Compound; Symmetry; Functional; Energy of mixing from InGaSeTe and InGaSTe in the Cm structure [meV/atom]
In3Ga3SeS2Te3; P1; HSE06+D3; -0.260